{"compound": "Ti6Fe4ZnIn", "space_group": "I4/mmm", "method": "MACE-MPA-0 (machine-learned potential)", "incompressibility [GPa]": 126}
{"compound": "SnB2TiSe6", "space_group": "R-3", "method": "HSE06", "ΔHf [eV atom⁻¹]": -0.39}